Computed values

We ran DFT-r2SCAN on sulfur on the oxygen site neighboring an interstitial hydrogen atom in baddeleyite-type HfO2 (charge -1, at a 3-fold site of O, C1 symmetry, local vibrational mode: the 2nd highest of 3) and found that its harmonic frequency shift on replacing the defect's hydrogen with deuterium is -336.0 cm-1 and its harmonic H/D frequency ratio with the defect's H replaced by D is 1.386.
We ran r2SCAN+rVV10 on rescaled r2SCAN geometries on interstitial F in PtAl2 (space group Fm-3m) (under 1 bar each of HF and H2, if no compound forms) (remark: not checked against measurements; a lower, broken-up form of the interstitial isn't counted) and found that its log10 of the fluorine solubility (atoms per host atom) at 100 °C is -16.1, its log10 of the fluorine solubility (atoms per host atom) at 400 °C is -10.5 and its log10 of the fluorine solubility (atoms per host atom) at 800 °C is -7.8.
When an O atom (bonded to 1 In, 1 Ga and 1 Zn; 2.87 Å from the defect) at interstitial H (charge -1; as H on metal; nearest metals Ga at 1.6 Å, In at 2.5 Å, In at 2.5 Å, Zn at 2.6 Å and Ga at 2.6 Å) in a-InGaZnO4 at a low density of 5.53 g/cm³ is calculated with HSE06 on r2SCAN geometries (remark: such values missed their lab check; a learned potential made the glass; usually not the lowest form at this charge), the C_Q(¹⁷O) is 4.86 MHz.
We ran r2SCAN-D4//ωB97X-D3(BJ) on the gas-phase dissociative ionization e⁻ + SiCl3(acac) → SiCl3⁺ + acac + 2 e⁻ (acac: acetylacetonato) (remark: not checked against measurements) and found that its thermodynamic threshold energy at 0 K is 11.91 eV.